Simulation summary

DFT-r2SCAN predicts that Ti₆Ga₂C in P-3m1, no. 164 (plane: (0 0 1), along: 1 0 0) has an ideal shear strength of the (001) planes along a of 4.24 GPa and a shear strain at the peak stress of 10 %.
DFT-r2SCAN predicts that T2-phase Ta₅GeB₂ (plane: (0 0 1), along: 1 0 0) has an ideal shear strength of the (001) planes along a of 32.0 GPa and a shear strain at the peak stress of 22 %.
r2SCAN+U gives titanium dioxide in P-31m, no. 162 an ideal shear strength of the (001) planes along a of 25.46 GPa and a shear strain at the peak stress of 25 %.